First-principles data

Calculations on Al/Ta co-substituted HfO$_2$ (monoclinic, P21/c) with cation fractions of 3.12% and 3.12%, respectively (σ = 0, single SQS configuration, Hf$_{30}$AlTaO$_{64}$) with r2SCAN+rVV10 yield a density of 10.047 g/cm³ and an effective polar vibrational mode frequency of 344 cm-1.
Calculations on wz-AlN with a cation-site Yb concentration of 4.17% (σ = 0, single SQS configuration, Al$_{46}$Yb$_2$N$_{48}$) with r2SCAN+rVV10 yield a density of 3.687 g/cm³, an effective polar-mode frequency perpendicular to the c-axis of 663 cm-1 and an effective frequency of polar phonons polarized along c of 602 cm-1.